First-principles data

HfO2 (P21/c), baddeleyite structure, axes a < b < c, β = 100°, in shear on (110) along [00-1], other stresses relaxed; DFT (r2SCAN); min. optical phonon freq. (Γ point, 10.5% shear strain, imaginary if < 0) 2.75 THz